DFT results

Within PBE, Cu$_2$EuLi$_2$Ge$_2$ (space group No. 166) is found to have a calculated density of 5.89 g/cm^3, a formation energy with respect to competing phases of 22 meV per atom, a cohesion energy of 3.20 eV per atom and a total DOS at the Fermi energy of 0.73 per eV per atom.
ZrTiSn (space group P63/mmc) was studied in r2SCAN, where its calculated electronic band gap equals 0.00 eV.
CuSrSeF (space group No. 129) was studied in r2SCAN+rVV10, where its calculated density equals 5.80 g/cm^3, its formation energy with respect to competing phases equals -23 meV per atom and its cohesion energy equals 4.70 eV per atom.
Within PBE, Os3Al3Si4 (space group Im-3m) is found to have an E$_{form}$ of -0.28 eV per atom.
Within r2SCAN, MoZrGe (space group No. 189) is found to have an E$_{form}$ of -0.55 eV per atom.
Within PBE, RhBiTe$_3$ (space group No. 62) is found to have a cell volume per atom of 29.1 Å^3/atom.
Lu$_5$Se$_4$ (space group No. 166) was studied in r2SCAN, where its calculated electronic band gap equals 0.00 eV.
Within r2SCAN, Ni$_2$Lu$_2$Ge (space group No. 71) is found to have an E$_{form}$ of -0.65 eV per atom.
Gd3Au4Bi4 (space group P-43m) was studied in r2SCAN, where its E$_{form}$ equals -0.62 eV per atom.
Within r2SCAN, InCuRb$_2$Cl$_6$ (space group No. 225) is found to have a magnetization M of 0.00 μ_B/atom.
Within r2SCAN, Zn$_3$Na$_2$CsAs$_3$ (space group No. 193) is found to have a magnetization M of 0.00 μ_B/atom.
ScFeLiS$_3$ (space group No. 182) (transition: Néel) was studied in r2SCAN+rVV10 fit to orders, Monte Carlo, where its T_N (fit to magnetic configurations) equals 205 K.
Within the RPA on formation and cohesion (on PBEsol's orbitals), SrB$_2$O$_4$ (space group No. 60) is found to have an atomisation energy per atom within the random phase approximation (RPA) of 6.06 eV per atom and an ACFDT-RPA formation energy of -2.91 eV per atom.
Within r2SCAN, Cu$_2$O$_5$P (space group No. 15) is found to have a maximum local magnetic moment of 0.86 μ_B, a μ_0M_s of 0.14 T and a magnitude of the spin polarization at the Fermi level of 100 %.
sulvanite Cu3NbS4 (space group P-43m) was studied in G0W0 with the Bethe-Salpeter equation (from r2SCAN) (remark: estimated for the indirect exciton, with the direct one at 2.39 eV), where its calculated G0W0+BSE optical gap equals 2.00 eV.
Within r2SCAN, YAgP$_2$Se$_6$ (space group No. 163) (non-spin-polarized) is found to have an E$_{form}$ of -0.68 eV per atom.